DFT results

Task: estimate the r²SCAN result for MoNiP2 (space group P63/mmc).
Answer: formation energy -0.63 eV/atom